DFT results

1. Cs3Sc2AlSb3H3 (R3): r2SCAN+SOC (remark: doubtful) mh* (harmonic average over directions) 2.970 m_0